Calculated properties

reaction Sc(N(CH3)2)3(g) + 3 Al(C2H5)3(g) → Al3Sc(s) + 3 CH3NCH2(g) + 9 C2H4(g) + 6 H2(g)
functional: optB88-vdW//rev-vdW-DF2
remark: this method missed its lab check, putting depositions too far uphill
electronic contribution to the reaction energy: 10.91 eV
reaction free energy at 200 °C with each gas at 1 bar: 0.55 eV
reaction free energy at 300 °C with each gas at 1 bar: -1.25 eV
reaction free energy at 400 °C with each gas at 1 bar: -3.04 eV

A-type La₂O₃, La vacancy defect (VLa), charge 0, spin 1/2, about C1 symmetry, nucleus: La with 8 O at 2.32 to 2.91 Å, 2.84 Å from the atom with the most spin
functional: HSE06
remark: a lower, rearranged state exists; the state is in doubt
atomic spin population (Voronoi partitioning): -0.001 electrons
d-projected spin magnetization within the atom's PAW sphere: -0.001 electrons

the reaction Al(CH3)ClF* → Al(CH3)F* + Cl* on Al-terminated RuAl(100)
functional: rev-vdW-DF2
remark: this method missed its lab check
reaction barrier measured from the adsorbed reactant: 0.59 eV
transition-state energy relative to the gas-phase reactant: -1.73 eV

solid Ga(C8H14NO)(NMe2)2 (C8H14NO has SMILES CC([O-])=CC(C)=NC(C)C), molecular crystal, space group P21/c, Z = 4 in the primitive cell
functional: rev-vdW-DF2
mean distance between bonded gallium and oxygen atoms: 1.932 Å
mean distance between bonded gallium and nitrogen atoms: 1.913 Å
smallest intermolecular N–H separation: 2.62 Å
smallest intermolecular O–H separation: 2.47 Å
smallest intermolecular C–H separation: 2.81 Å

cyclo-C(CHCH₃)CHCHCHCH_ads at the Ir(111) surface
functional: r2SCAN+rVV10//rev-vdW-DF2
remark: the same calculation in rev-vdW-DF2 missed its lab check on binding energies
free energy of adsorption with harmonic vibrational contributions at 200 °C and 10 Pa: -2.73 eV
free energy of adsorption with harmonic vibrational contributions at 300 °C and 10 Pa: -2.41 eV
free energy of adsorption with harmonic vibrational contributions at 400 °C and 10 Pa: -2.09 eV

ZnTe [F-43m], Sb on Te's site, in the growth that favours it most, with chemical potentials relative to the elements of 0 eV for Sb and -0.96 eV for Te
functional: r2SCAN+rVV10 with HSE06 band edges
remark: not checked against measurements
energy of formation for net charge -1 with the electron chemical potential at the VBM: 1.30 eV
E_form (E_F at midgap): 0.14 eV

gas-phase dissociative ionization e⁻ + PhNHMe → C7H8N⁺ (SMILES C[N]c1ccccc1) + H + 2 e⁻, parent molecule: N-methylaniline
functional: B2GP-PLYP-D3(BJ)//ωB97X-D3(BJ)
remark: this method's mean absolute error is over its lab check's limit
thermochemical onset at 0 K: 11.28 eV

bare NiAl(110) surface, C atom (bonded to H and 2 C; one of 4 alike) of intact adsorbed MgCp2, at a coverage of 1.08/nm²
functional: r2SCAN+rVV10
remark: partly dissociated, with a bond stretched by over 18%
C-H bond distance: 1.08 Å
smallest bond length d(C–C): 1.40 Å
largest bonded C–C distance: 1.45 Å
vertical offset Δz from the highest non-H atom of the pre-adsorption surface: 2.4 Å

clean surface of InGaZnO₄ in the amorphous phase, F atom (bonded to 2 Zn of the surface) of reacted ClF3 (split into ClF2 (on In and O) and F (on Zn)), at a coverage of 0.86/nm²
functional: r2SCAN+rVV10
remark: one small patch, and a learned potential made the glass; other products may be lower
closest F–Zn contact distance to the surface: 1.96 Å
max. F-Zn bond length (adsorbate-substrate): 2.01 Å
vertical offset Δz from the highest non-H atom of the pre-adsorption surface: -0.1 Å

polar orthorhombic (Pca21) Hf₀.₅Zr₀.₅O₂, in-plane cell vectors of the polar phase's (111) plane scaled by -1% biaxial strain, own orientation of lowest energy, one special quasi-random Hf₁₆Zr₁₆O₆₄ cell
functional: LDA
remark: not checked against measurements
energy above the polar Pca2_1 film: 0.0 meV per formula unit

180° domain wall on the (101̄0) plane in wurtzite SiC, IDB* in the zigzag configuration
functional: PBEsol
remark: not checked against measurements
wall energy: 476.9 mJ/m²
barrier to domain-wall propagation by one step, whole wall moving together: 929.0 mJ/m²
polarization jump across the domain wall: 381.6 μC cm⁻²

bare W(110) slab, reaction SiH2(NEt2)2 → SiH(NEt2)2* + H* (SiH2(NEt2)2 = bis(diethylamino)silane) at a full inhibitor layer of (dimethylamino)trimethylsilane (bound by SiMe3(NMe2) → SiC5H14N* + ½ H2; 2.0 per nm²), 1.48 nm² supercell, gas pressure 10 Pa
functional: transition-state theory on r2SCAN+rVV10
remark: not checked against measurements; from a constrained structure, not a true saddle; the inhibitors move aside, over an unknown barrier; the top may be a constrained point on the way into the layer; with estimated vibrations
base-10 logarithm of the Arrhenius A factor for reaction from the adsorbed precursor state in s⁻¹ at 250 °C: 12.1
decadic logarithm of the rate coefficient in s⁻¹ for reaction out of the adsorbed state at 250 °C: 6.0

cluster of 6 tungsten atoms on adsorbate-free CoSi₂(111) whose surface is a Si-Co-Si trilayer, adsorption only, no surface reaction
functional: r2SCAN+rVV10
remark: this method missed its lab check; rests on an intact structure that is metastable against reacting with the surface; the flat form isn't level
energy of the heaped or upright form less the flat-lying form: -0.08 eV

Hf₀.₅Zr₀.₅O₂ with the monoclinic P21/c structure, Co acceptors on 6.25% of the cation sublattice, O-site vacancies (3.12%) providing charge compensation, zero stress, one Hf₁₅Zr₁₅Co₂O₆₂ special quasirandom structure (SQS)
functional: LDA
remark: not checked against measurements; the gap is narrow, which makes responses unsure
direction-averaged optical permittivity: 5.26

gaseous WO
functional: ωB97M(2)//PBE0-D3(BJ)
remark: spin-orbit coupling is treated only roughly; a ground state's spin is unsure
relative energy of the broken-symmetry singlet (triplet = 0): 37.5 kJ/mol

freestanding hexagonal BN monolayer with one B atom replaced by Ge and one H atom adsorbed next to it
functional: r2SCAN+rVV10
remark: depends on the cell's size; not checked against measurements
formation energy when neutral (from diamond-structure Ge, H2 gas and α-B): 3.50 eV

a-InGaZnO (In:Ga:Zn = 2:2:1), In atom (bonded to 6 O; 2.95 Å from the defect) at interstitial H (charge +1; as a hydroxyl; nearest metals Ga at 2.3 Å, Zn at 2.5 Å, Zn at 2.9 Å, In at 3.0 Å and In at 3.1 Å)
functional: LAK on r2SCAN geometries
remark: such values missed their lab check, which had only other elements; a learned potential made the glass
¹¹⁵In quadrupolar coupling constant C_Q: 177 MHz

stepped Si(001)-(2×1) with rebonded SB steps, H-terminated except at the reaction site, reaction AsH2* + H* → AsH* + H2(g) (elimination from an adsorbed fragment; the group's H leaves with the other site's H) at two neighbouring rebonded atoms at a step's foot (Si-AsH2 and Si-H), lateral cell area of 4.73 nm²
functional: r2SCAN+rVV10
remark: not checked against measurements
energy of reaction to the separated products, best of the sites examined: 1.20 eV

gas-phase dissociative ionization e⁻ + InMe2(SiMe3) → InMe(SiMe3)⁺ + CH3 + 2 e⁻
functional: PBE0-D3(BJ)//ωB97X-D3(BJ)
remark: not checked against measurements
thermochemical onset at 0 K: 7.90 eV

gas-phase reaction HCOOH → COOH + H
functional: a collision-limit estimate on CCSD(T)//PBE0-D3(BJ) with Lindemann falloff
remark: not checked against measurements
log10 of the upper limit to the rate constant in s⁻¹ at 300 °C in 100 Pa of N₂: -23.6

gaseous RuF2Cl2, name: dichlorodifluororuthenium
functional: ωB97M-V//ωB97X-D3(BJ)
contribution of ruthenium 4d atomic orbitals to the molecular orbital holding the excess electron in the relaxed anion: 80 %
contribution of ruthenium 5s atomic orbitals to the molecular orbital holding the excess electron in the relaxed anion: 12 %
contribution of chlorine 3p atomic orbitals to the molecular orbital holding the excess electron in the relaxed anion: 6 %
r_rms (added-electron orbital, anion at its optimized geometry): 1.2 Å

gas-phase dissociation TiCp(NH2)3⁺ (rearranged) → Ti(NH2)3 + Cp⁺
functional: ωB97M-V//ωB97X-D3(BJ)
remark: not checked against measurements
0 K dissociation energy: 3.84 eV

ordered Ga₀.₁₂₅Al₀.₈₇₅N [Cm], Sb dopant on an Al site (SbAl), ordered alloy, Wyckoff position 4b coordinated by 4 N atoms at 1.89 Å on average, using elemental reservoirs
functional: r2SCAN with HSE06 band edges
remark: an unsure finite-size correction; not checked against measurements
E_form (E_F at midgap): 6.27 eV
energetically most favorable charge state, Fermi level halfway between VBM and CBM: 2 e

CHCHCHCHC* → CHCHCHC* + CH* on Al/Ir-terminated IrAl(110)
functional: harmonic transition-state theory on r2SCAN+rVV10//rev-vdW-DF2
remark: the same calculation in rev-vdW-DF2 missed its lab check on barriers
log10 k_fwd (s⁻¹) at 200 °C: 0.8
log10 k_fwd (s⁻¹) at 300 °C: 3.0
log10 k_fwd (s⁻¹) at 400 °C: 4.6
log₁₀(k_−1/s⁻¹), reverse step, per site with θ = 1 for each reacting adsorbate, T = 300 °C: 3.7

amorphous Ga2O3, Ga atom (with a share of the trapped electrons; neighbours O at 1.92, 1.95 and 1.97 Å; nearest metal Ga at 2.36 Å; 2.71 Å from the defect) at an O vacancy holding one H (charge -1; as H on metal; the missing O was bonded to 3 Ga; nearest metals Ga at 1.7 Å, Ga at 1.9 Å, Ga at 2.2 Å, Ga at 2.7 Å and Ga at 3.2 Å)
functional: LAK ΔSCF on r2SCAN geometries
remark: not checked against measurements; a learned potential made the glass; metals trap two of the electrons, and in HSE06 such forms are almost never as stable as charge +1; without the cell's charged background, about 0.2 eV higher per unit of positive charge
ΔBE(Ga 2p) relative to the Ga mean in the defect-free film: -0.80 eV

O vacancy near the amorphous SiO₂/amorphous InGaZnO₄ interface, 3.3 Å into the amorphous InGaZnO4 from interface 1, total charge +1, reaction: H in the O vacancy → the vacancy + H on a nearby anion
functional: r2SCAN
remark: one path at one site in one model; the reactants have a lower arrangement; not checked against measurements
barrier for the forward reaction: 1.16 eV
energy of reaction (final minus initial state): -0.19 eV

a-HfO₂ with an OH site density of 6.7 sites/nm², reaction [C6H6N]* + Ru(tmm)(CO)3 → [C6H6N]Ru(tmm)(CO)2* + CO (Ru(tmm)(CO)3 = tricarbonyl(trimethylenemethane)ruthenium) at a full inhibitor layer of aniline (bound by aniline + OH* → C6H6N* + H2O; 4.2 per nm²), 1.19 nm² supercell, gas pressure 10 Pa
functional: transition-state theory on ωB97M-V//r2SCAN+rVV10
remark: not checked against measurements; from a constrained structure, not a true saddle; one patch of a glass that a learned potential made; with estimated vibrations
decadic logarithm of the rate coefficient in s⁻¹ for reaction out of the adsorbed state at 250 °C: -27.3

adsorbed Al atom (Al_ad) on free-standing monolayer 1T-PtSe₂
functional: dielectric-dependent range-separated hybrid r2SCAN
remark: the same atoms are lower as another defect; such values missed their lab check
(2+/1+) level relative to the valence band maximum: -0.12 eV
(2+/1+) level's depth below the conduction band minimum: 2.60 eV
(+2/+1) charge transition level relative to the vacuum level: -6.57 eV

SrF₂(111) slab, top Sr atom (originally bonded to 7 F) carrying 1 H (the surface has 1 F fewer), A = 1.29 nm² per surface cell
functional: r2SCAN+rVV10
Bader net atomic charge (NAC) of Sr: 1.70 e
outward displacement of the Sr atom: 0.00 Å
shortest bond distance from the Sr atom to the surface: 2.47 Å
number of surface atoms still bonded to the Sr atom: 6

tetragonal P42/nmc ZrO₂ with Sc substituting 3.12% of the cation sites and Cl substituting 1.56% of the anion sites, zero stress, one Zr₃₁ScO₆₃Cl special quasirandom structure (SQS)
functional: r2SCAN+rVV10
remark: this method missed its lab check; functionals disagree widely
orientationally averaged static dielectric constant, clamped cell: 62.6
minimum principal static dielectric constant (clamped, constant strain): 18.2
intermediate principal static dielectric constant (strain-clamped): 81.6
largest principal static ε_r at constant strain: 88.0

gaseous MoF4(OH), name: tetrafluoro(hydroxo)molybdenum
functional: ωB97M-V without VV10//ωB97X-D3(BJ)
remark: not checked against measurements
electronic contribution to the mean static polarizability: 7.00 Å³

amorphous In-Ga-Zn oxide (In:Ga:Zn = 1:2:1), Zn atom (with a share of the trapped electrons; neighbours O at 1.98, 2.12 and 2.18 Å; nearest metal Zn at 2.47 Å; 3.6 Å from the defect) at interstitial H (charge -1; as a hydroxyl; nearest metals Ga at 2.5 Å, Ga at 2.6 Å, Ga at 2.6 Å, In at 2.7 Å and Ga at 3.4 Å)
functional: r2SCAN
remark: a learned potential made the glass; metals trap two of the electrons, and in HSE06 such forms are almost never as stable as charge +1; includes a lasting rearrangement of the glass
defect-induced increase in the s-electron population of the atom's sphere: 0.12